DFT results

## gas-phase dissociative electron attachment e⁻ + Te(SiMe3)2 → Te(SiMe3)⁻ + SiMe3
r²SCAN-D4//ωB97X-D3(BJ) results
remark: not checked against measurements
thermochemical reaction threshold ΔE(0 K): 0.64 eV